- Si (silicon), complex of Au on a lattice site and F at an interstitial site (Au_{Si}–Fᵢ), charge 0, C1 symmetry, local vibrational mode: the only one found about its light atoms, mainly a stretch of Si-F: PBEsol at r2SCAN's lattice (remark: the ground state's spin is unsure; further local modes may be missing) harmonic wavenumber (64-site cell, one k-point) 761 cm-1
- gaseous CoCp(CO)(SMe2): r2SCAN-D4//PBE0-D3(BJ) (remark: a ground state's spin is unsure) energy of the triplet relative to the singlet 55.4 kJ/mol
- amorphous HfO₂ with 6.7 OH/nm², reaction [C6H6N]* + Hf(MeCp)2Me2 → Me* + [C6H6N]Hf(MeCp)2Me (Hf(MeCp)2Me2 = dimethylbis(methylcyclopentadienyl)hafnium) at a full inhibitor layer of aniline (bound by aniline + OH* → C6H6N* + H2O; 4.2 per nm²), less one molecule per cell,, supercell area of 1.19 nm²: optB88-vdW//r2SCAN+rVV10 (remark: not checked against measurements; from a constrained structure, not a true saddle; one patch of a glass that a learned potential made) transition-state energy (relative to the separated reactants) 0.71 eV, activation barrier (from the adsorbed state) 1.76 eV
- acac* → CH₃C(O)CHC(CH₂)O* + H* on the Rh(111) surface, acac: acetylacetonate: optB88-vdW//rev-vdW-DF2 (remark: not checked against measurements) reaction energy (each species adsorbed separately) -0.25 eV
- SiMe3(NHSiMe3) adsorbed on bare InP(110), coverage 0.68 per nm², intact: RPBE-D3//r2SCAN+rVV10 (remark: the same calculation in r2SCAN+rVV10 missed its lab check) adsorption energy (negative if bound) -0.75 eV
- H₂O on the bare surface of amorphous InGaZnO₄, molecular adsorption, coverage 0.86 nm⁻²: r2SCAN+rVV10 (remark: one small patch, and a learned potential made the glass; at best metastable, as a reacted form is lower in r2SCAN+rVV10) shortest bond from adsorbate O to surface Zn 2.03 Å, shortest hydrogen bond (O-H···O, from the adsorbate's H to the acceptor) 1.55 Å, largest change in O-H bond length on adsorption 0.074 Å
- scission of CH₃CHCHCH* into CH₃CCHCH* and H* on the (011) face of PtSi terminated by Si (axes b < a < c): RPBE//rev-vdW-DF2 (remark: the barrier may be too low, as DFT didn't follow the whole path) activation barrier from the adsorbed reactant 1.55 eV
- amorphous In-Ga-Zn oxide (In:Ga:Zn = 1:1:2), In atom (bonded to 6 O at 2.12 to 2.35 Å), defect-free, quenched sample 6: r2SCAN (remark: such values missed their lab check, which had only other elements; a learned potential made the glass) quadrupole coupling C_Q of ¹¹⁵In -222 MHz, field-gradient asymmetry η 0.58
- amorphous Al₂O₃ with 7.2 OH/nm², reaction Mo(MeCp)(CO)2(NO) → Mo(MeCp)(CO)(NO)* + CO (Mo(MeCp)(CO)2(NO) = dicarbonyl(methylcyclopentadienyl)(nitrosyl)molybdenum) at a full inhibitor layer of bis(dimethylamino)dimethylsilane (bound by SiMe2(NMe2)2 + H* → SiC4H12N* + C2H7N; 1.8 per nm²), supercell area of 1.11 nm²: optB88-vdW//r2SCAN+rVV10 (remark: not checked against measurements; one patch of a glass that a learned potential made; the slab has a lower form) reaction energy (from the separated reactants to the adsorbed products) 0.56 eV, reaction energy (from the separated reactants to the separated products) 0.79 eV
- Zn substituting for In in free-standing monolayer InSe: HSE06 (remark: such sites, shapes and spins missed their lab check) net spin moment (charge +1) 0.0 μB, distance from the Zn atom to its nearest neighbour, Se (charge +1) 2.39 Å, Bader charge of the Zn atom (charge +1) 0.80 e, net spin moment (charge 0) 1 μB, distance from the Zn atom to its nearest neighbour, Se (charge 0) 2.44 Å, Bader charge of the Zn atom (charge 0) 0.68 e
- the gas-phase ion-pair formation e⁻ + CBr2I → CBr2⁺ + I⁻ + e⁻: PBE0-D3(BJ)//ωB97X-D3(BJ) (remark: not checked against measurements) thermochemical threshold energy at 0 K 7.60 eV
- W (space group Im-3m), Sb on W's site at the 1/2⟨111⟩ screw dislocation, Burgers vector 1/2⟨111⟩, line along ⟨111⟩, one defect per 8.2 Å of line: PBEsol (remark: the same calculation in r2SCAN missed its lab check) binding energy to the dislocation (positive if they attract) 0.95 eV
- beta-Si3N4 (space group P63/m), Mg on Si's site next to O on N's site, in its lowest form at each charge: r2SCAN (remark: not checked against measurements) lowest principal value of the elastic dipole (positive if it expands the crystal) (charge -1, Fermi level at the valence band top) 6.6 eV, middle principal value of the elastic dipole (positive if it expands the crystal) (charge -1, Fermi level at the valence band top) 13.4 eV, highest principal value of the elastic dipole (positive if it expands the crystal) (charge -1, Fermi level at the valence band top) 16.0 eV
- oxygen vacancy (V_O) close to the interface between amorphous HfO₂ and amorphous InGaZnO₄, 1.5 Å into the amorphous HfO2 from interface 2, total charge +2, reaction: among the atoms of H in the O vacancy + H on a nearby anion, a step that breaks Hf-O, Hf-O, Hf-O and O-H and forms Hf-O, Hf-O and O-H: HSE06 + transition-state theory with a kT/h prefactor (remark: one path at one site in one model; a more direct path may be much lower; not checked against measurements) log10 of the zero-point-corrected forward rate per second (at 125 °C) -5.0, log10 of the zero-point-corrected forward rate per second (at 400 °C) 2.5, log10 of the zero-point-corrected reverse rate per second (at 125 °C) -4.7, log10 of the zero-point-corrected reverse rate per second (at 400 °C) 2.8
- the aqueous conversion of [Pb(C3H4N2)(H2O)3]²⁺ (distorted seesaw, singlet, ligand bound by 1 ring N, protonated at ring N) to [Pb(C3H4N2)(H2O)5]²⁺ (pentagonal pyramidal, singlet, ligand bound by 1 ring N, protonated at ring N), balanced by liquid water; ligand, in any protonation state: imidazole: ωB97M-V/SMD//B3LYP-D4 with no outer waters (remark: not checked against measurements) standard Gibbs energy change at 25 °C 14.3 kJ/mol
- K₄Au₇Ge₂ (space group No. 166), geometry optimized at the r²SCAN level: r2SCAN mean Fermi velocity 5.84 ×10⁵ m/s
- bare ruthenium(0001), HfCl4 adsorbed on a full inhibitor layer of hexanethiol (bound by HexSH → C6H13S* + ½ H2; 5.7 per nm²), supercell area of 1.57 nm²: r2SCAN+rVV10 (remark: not checked against measurements) molecular adsorption energy (negative if bound) -0.29 eV
- one W atom filling a monovacancy 1.9 Å beneath the Pd(100) surface: RPBE on rescaled rev-vdW-DF2 geometries (remark: the same calculation in rev-vdW-DF2 missed its lab check on pure metals) substitution energy (W taken from solid W, Pd returned to solid Pd) -1.48 eV, segregation energy (from the like site 3.9 Å deep, negative if this site is favored) -0.15 eV
- ring-C6 adsorbed on Si-terminated CoSi2(111), ring-C6: a ring of bare carbon atoms: rev-vdW-DF2 (remark: this method missed its lab check) formation energy (against CH4(g) and H2(g)) 13.22 eV
- undercoordinated Si atom with three Si neighbours near the interface of a HfO₂/SiO₂ stack on Si(001), 0.6 Å into the Si from interface 4, the lower (001) face of Si against SiO2, total charge 0, reaction: Si• + H2O → Si-OH + H: r2SCAN (remark: one path at one site in one model; the released atom ends up bonded, not free; only H's modes are counted; not checked against measurements) zero-point correction to the forward barrier (with hydrogen) -0.224 eV, zero-point correction to the forward barrier (with deuterium) -0.158 eV, zero-point correction to the reverse barrier (with hydrogen) -0.070 eV, zero-point correction to the reverse barrier (with deuterium) -0.049 eV, zero-point correction to the reaction energy (with hydrogen) -0.154 eV, zero-point correction to the reaction energy (with deuterium) -0.109 eV
- the gas-phase dissociative electron attachment e⁻ + Si(NCO)2 → Si(NCO)⁻ + NCO: r2SCAN-D4//ωB97X-D3(BJ) (remark: not checked against measurements) thermochemical threshold energy at 0 K 3.22 eV
- oxygen vacancy (V_O) close to the interface between amorphous Al₂O₃ and amorphous InGaZnO₄, layer: amorphous Al₂O₃, distance from interface 2: 1.4 Å, bonded atoms: 3 Al: HSE06 (remark: one site in one model; this method missed its lab check) isotropic Al-27 hyperfine coupling of the atom with the most spin (charge state +1) 315.7 MHz
- V_O in amorphous In-Ga-O (In:Ga = 1:1 at. ratio), N = 180 atoms, sample 6: DD-PBE0 + transition-state theory with r2SCAN prefactors (remark: a learned potential made the glass; not checked against measurements) log10 of the defect's diffusivity in cm²/s (charge +2, at 100 °C) -20.4, log10 of the defect's diffusivity in cm²/s (charge +2, at 200 °C) -16.1, log10 of the defect's diffusivity in cm²/s (charge +2, at 300 °C) -13.3, log10 of the defect's diffusivity in cm²/s (charge +2, at 400 °C) -11.3
- gas-phase dissociative electron attachment e⁻ + Mg(OH)(OtBu) → Mg(OH) + OtBu⁻: r2SCAN-D4//ωB97X-D3(BJ) (remark: not checked against measurements) thermochemical threshold energy at 0 K 2.16 eV
- isolated neutral Ar–Ar atom pair, lowest electronic state found, relative to the separated-atom limit: scalar-relativistic LDA (remark: the same calculation in r2SCAN missed its lab check on noble gases' repulsion below 80 eV) interaction energy (2.8 Å apart) 0.104 eV, interaction energy (3 Å apart) 0.010 eV, interaction energy (3.25 Å apart) -0.027 eV
- amorphous hydrogenated silicon carbonitride (a-SiCN:H) containing 21 at.% hydrogen (Si₄₆N₃₂C₂₆H₂₈ model), reaction Si-N + H2O → Si-OH + H-N of one molecule with one Si-N bond, single representative site, d(Si–N) = 1.79 Å, attacked Si coordination: 3 N + 1 C, leaving N coordination: 3 Si, ∠Si–N–Si = 116° and 120° to the breaking bond: r2SCAN+rVV10 (remark: not checked against measurements; the glass is a bond-switching model; this glass's gap and easiest reactions may be those of defects) energy of the molecule beside the bond before it reacts (relative to the free gas and the empty glass) -0.58 eV
- gallium zinc oxide (amorphous, 5 Ga per 1 Zn), O atom (bonded to 2 Ga and 1 Zn; 3.67 Å from the defect) at an O vacancy (charge +2; the missing O was bonded to 4 Ga; nearest metals Ga at 1.9 Å, Ga at 2.1 Å, Ga at 2.2 Å, Ga at 2.4 Å and Ga at 3.6 Å): HSE06 on r2SCAN geometries (remark: such values missed their lab check; a learned potential made the glass) quadrupole coupling C_Q of ¹⁷O 5.73 MHz
- m-ZrO₂ (111) slab in vacuum (P21/c, 5 cation layers), NH groups replacing surface oxygen one for one, 4 per 49 Å² on each face: r2SCAN+rVV10 (remark: not checked against measurements; sensitive to the arrangement of H) magnitude of the difference between its faces' vacuum levels 0.00 eV, change in ionisation energy from the bare film (from the bulk band edge, mean of both faces) -1.60 eV
- anatase-type TiO₂ doped with 1 Ti-site In and 1 O-site F per 8 formula units, lowest arrangement found, stress-free, space group Cmm2: PBEsol (remark: not checked against measurements) calculated band gap 2.12 eV
- oxygen vacancy in amorphous In–Ga–Zn–O (In:Ga:Zn = 2:1:2), mean over sites, Fermi level at the conduction band minimum, against ½O₂: HSE06 (relaxed in HSE06) (remark: a learned potential made the glass; not checked against measurements) formation energy (charge +2) 2.90 eV
- SiH₃SiH₂SiH₂ on the Si-terminated (021) facet of TiSi₂ in the C49 structure (axis convention a < c < b): rev-vdW-DF2 (remark: this method missed its lab check) formation energy (against SiH4(g) and H2(g)) -1.20 eV
- monoclinic (P21/c) ZrO2 with Ti on 6.25% of the cation sites, clamped to the polar phase's (001) plane at +3% biaxial strain, in its own lowest orientation, one quasi-random Zr30Ti2O64 cell: PBEsol (remark: not checked against measurements) energy relative to the polar Pca21 film -106.9 meV per formula unit